Computed values

Q: What does r²SCAN give for Zr₄GeP(100) (No. 124) (terminated by Zr over Ge and, on the other side, terminated by Zr over P)?
A: The mean surface energy is 2.44 J/m² and the mean tensile surface stress averaged over directions is 0.7 N/m.